Calculated properties

compound, symmetry, case, theory, formation energy [eV per atom], experiment
pyrochlore Hg2O7Ta2, -, -, r²SCAN, -2.15, -
N3Nb2O2Sc, "Cmcm, no. 63", -, r²SCAN, -2.08, -
GaLuO5Si, "Pbam, no. 55", -, r²SCAN, -2.96, -
AuCuI2, "Pccm, no. 49", -, optB86b-vdW, 0.02, -
MgAgAs, F-43m, -, r2SCAN+rVV10, -0.37, -
sodium dichromate(VI), "C2/m, no. 12", nonmagnetic calculation, r²SCAN, -1.96, Na2Cr2O7 (P-1): formation enthalpy = -1978.6 kJ/mol (298 K)
Ba3Ge2C6H3, "P3m1, no. 156", -, r²SCAN, -0.37, -
Sc2HfAl2C3O2, R3m, -, r²SCAN, -1.71, -
Hf2S4Sr, "P2/m, no. 10", -, r²SCAN, -1.93, -
YTh3, R-3m, -, r²SCAN, 0.03, -
cesium metaniobate, "C2/m, no. 12", -, r²SCAN, -2.65, -
GeSe4Zn2, "I-4, no. 82", -, r2SCAN+rVV10, -0.60, -